| Formula | Symmetry | System | Theory | Remark | ¹³C Fermi contact term a [MHz] | Dipolar ¹³C hyperfine coupling constant T (A∥ = a_iso + 2T) [MHz] |
|---|---|---|---|---|---|---|
| diamond (C) | - | substitutional zinc (ZnC), charge -1, spin 1/2, about C3v symmetry, nucleus: C with 4 C at 1.53 to 1.54 Å, 3.73 Å from the atom with the most spin, mean of 3 alike | r²SCAN on HSE06 geometries | in a test radical the isotropic part was over 25% off the all-electron value | 5.23 | 1.20 |
| 3C-SiC | F-43m | magnesium dopant on a silicon site (MgSi), 3C polytype, charge +1, spin 3/2, about Td symmetry, nucleus: C with 4 Si at 1.88 to 1.89 Å, 5.97 Å from the atom with the most spin, mean of 12 alike | r²SCAN on HSE06 geometries | in a test radical the isotropic part was over 25% off the all-electron value | 0.87 | 0.51 |